Simulation summary

r2SCAN+rVV10 predicts that the reaction Al-O-H* + ZrCl4 → Al-O-ZrCl3* + HCl (next cycle's ligand exchange; following O-H* + AlMe3 → O-AlMe2* + CH4 and then O-AlMe2* + H2O → O-AlMe(OH)* + CH4 and then O-AlMe(OH)* + H2O → O-Al(OH)2* + CH4; the grafted Al is bonded to one O and one OH of the surface) on hydroxylated α-cristobalite SiO2(101) (single silanols, 4.9 OH/nm²) (lateral cell size 1.63 nm²) (remark: the starting surface has a lower form; charges from the smooth valence density) has a net Bader charge of the reacting O at the TS of -1.39 e, a net Bader charge of the reacting H at the TS of 0.45 e, a net Bader charge of the reacting Zr at the TS of 2.48 e and a net Bader charge of the reacting Cl at the TS of -0.44 e.